First-principles data

[HSE] In4GaB2P7 (space group Imm2), using the In4GaB2As7 cell parameters: theoretical smallest direct gap = 1.017 eV
[rVV10] C2N2S3 (space group Pnma), under 2 GPa pressure: theoretical smallest direct gap = 2.194 eV
[evGW0@r²SCAN] BiNS2Cl6 (space group Immm): theoretical smallest direct gap = 2.903 eV
[HSE06+D3] cadmium telluride (space group R-3m): theoretical smallest direct gap = 1.302 eV, shear modulus (Hill average) = 11.89 GPa, Young's modulus (Hill average) = 29.98 GPa, elastic constant C11 = 59.02 GPa, elastic constant C12 = 23.74 GPa, elastic constant C13 = 7.43 GPa; vs lab value: CdTe (F-43m): band gap = 1.44 eV (298 K), shear modulus = 14.2 GPa; CdTe (cubic, F-43m): Young's modulus = 36.52 GPa
[HSEsol] SbCl3 (space group P-31m): theoretical smallest direct gap = 3.192 eV
[HSE06+D3] C20H28S4 (space group P-1): theoretical smallest direct gap = 2.294 eV, hole mass (harmonic mean over directions) = 1.658 m_e
[HSE06+D3(BJ)] C4H2N10O7 (space group Pc): theoretical smallest direct gap = 3.225 eV
[SCAN0] TlGaSSe (space group P63mc), uniaxial ε_[11-20] = +3.6%, ε⊥ = 0: theoretical smallest direct gap = 1.501 eV
[HSE] chromium diphosphide (space group P63/mmc): theoretical smallest direct gap = 0.817 eV, hole mass (harmonic mean over directions) = 0.555 m_e
[HSEsol] HfPtS3Te (space group P3m1), using the TiPtS3Te cell parameters: theoretical smallest direct gap = 1.437 eV
[r²SCAN] CuInSnTeSe3 (space group P1), uniaxial [010] strain of -2.4%: theoretical smallest direct gap = 0.531 eV
[RS-DDH] C4H6I2N2Zn (space group Cmcm), under 2 GPa pressure: theoretical smallest direct gap = 6.224 eV
[LDA+SOC] carbon ditelluride (space group P42/mnm), under 2 GPa pressure: theoretical smallest direct gap = 0.516 eV
[r²SCAN] chlorine (space group C2/m): theoretical smallest direct gap = 2.285 eV
[HSE06+D3(BJ)] C28H22O2S4 (space group P21/c), under 0.5 GPa pressure (remark: doubtful: the cell isn't fully relaxed): theoretical smallest direct gap = 1.927 eV, hole mass (harmonic mean over directions) = 1.349 m_e
[HSE06+D3(BJ)] zinc selenate (space group I41/a): theoretical smallest direct gap = 4.401 eV, median energy of the optical transitions = 11.39 eV
[HSE] B2PSb (space group Pmc21): theoretical smallest direct gap = 1.147 eV
[B3PW91] In3AlAs2Sb2 (space group P-4m2), uniaxial [100] strain of +3.6%: theoretical smallest direct gap = 0.594 eV
[HSE] chalcopyrite copper indium telluride, -1% (001) biaxial strain: theoretical smallest direct gap = 1.021 eV; vs lab value: unstrained CuInTe2 (chalcopyrite, I-42d): band gap = 0.95 eV (298 K)
[r²SCAN0] KAg3ZrSe2S2 (space group Cmm2), +3% equibiaxial strain in (001), other strain components zero: theoretical smallest direct gap = 3.829 eV
[GGA-PBEsol] wurtzite AlN (space group P63mc): theoretical smallest direct gap = 4.063 eV; vs lab value: band gap = 6.2 eV (2H, 300 K)
[MN12-SX] Hg5ZnS4TeSe (space group Pm) (remark: doubtful: the k-points may have missed a band edge, or a crossing of bands): theoretical smallest direct gap = 0.250 eV
[HSE06+D3(BJ)] cadmium metagermanate (space group R-3c): theoretical smallest direct gap = 2.813 eV
[LDA] Ba2Y2O4IBr (space group P4mm): theoretical smallest direct gap = 2.692 eV
[DD-r²SCANH] hexagonal cadmium selenide, +6.75% shear deformation between [0001] and [11-20]: theoretical smallest direct gap = 1.796 eV; vs lab value: unstrained CdSe (P63mc): band gap = 1.7 eV (300 K)
[DD-r²SCANH] Rb2NaCoH6 (space group P-3m1), +2.4% shear strain between [0001] and [1-100]: theoretical smallest direct gap = 6.431 eV, median energy of the optical transitions = 12.08 eV
[HSE] CaMgAl2O5 (space group Cm): theoretical smallest direct gap = 4.850 eV, median energy of the optical transitions = 12.30 eV
[LDA] Ga5P3As2 (space group C2) (remark: doubtful: the result may owe much to the strain of another method's geometry): theoretical smallest direct gap = 1.118 eV; vs lab value: GaP0.6As0.4 (alloy, F-43m): smallest direct gap = 2.16 eV (polycrystal, 1e+17 carriers per cm³, 300 K, electroreflectance)
[HSE06+D3] PF3 (space group Ama2), +1.5% biaxial strain in the (100) plane, other dimensions held: theoretical smallest direct gap = 7.525 eV, hole mass (harmonic mean over directions) = 4.809 m_e, energy relative to the unstrained cell = -0.621 meV/atom, mean in-plane stress, positive in tension = 0.216 GPa
[HSEsol] C3H6N8 (space group P-1), at 1.5 GPa: theoretical smallest direct gap = 5.232 eV
[HSE06+D3] selenium dioxide (space group Pmc21), +2% (010) biaxial strain: theoretical smallest direct gap = 5.317 eV, median energy of the optical transitions = 9.086 eV, energy relative to the unstrained cell = 2.197 meV/atom, mean in-plane stress, positive in tension = 1.407 GPa
[HSEsol] NaLiZnO2 (space group P3m1): theoretical smallest direct gap = 3.267 eV, hole mass (harmonic mean over directions) = 1.153 m_e